{"compound": "Al2 Cd1 O6 Sn1", "space_group": "R3, rhombohedral", "system": "neutral Cd on the Al site (Cd_Al) (site 1 of 2), 40 atoms/cell", "method": "GGA-PBEsol", "net spin moment of the cell [μB]": 1, "largest spin moment on one atom [μB]": 0.113}